First-principles data

When non-polar orthorhombic (Pbcn) HfO2 with Cd on 9.38% of the cation sites and compensating vacancies on 4.69% of the O sites (stress-free, one quasi-random Hf29Cd3O61 cell) is calculated with r²SCAN (remark: not checked against measurements), the shortest edge of the pseudocubic cell is 4.923 Å, the middle edge of the pseudocubic cell is 5.268 Å and the longest edge of the pseudocubic cell is 5.756 Å.